Calculated properties

HfZrNbN<sub>3</sub> (I4mm, No. 107) / PET-OMat-S (machine-learned potential) / G<sub>Hill</sub>: 125.6 GPa / Hill Young's modulus E<sub>H</sub>: 324.6 GPa / C<sub>11</sub>: 446.5 GPa / C<sub>12</sub>: 242.8 GPa / C<sub>13</sub>: 114.6 GPa / C<sub>33</sub>: 513.6 GPa
InGaAl2O6 (R3), N substituting for O (3-fold site), 8.33% N / HSE06@PBE / computed E<sub>LUMO</sub> − E<sub>HOMO</sub>: 2.275 eV / total spin magnetic moment of the cell: 1 μ_B / maximum local spin moment: 0.267 μ_B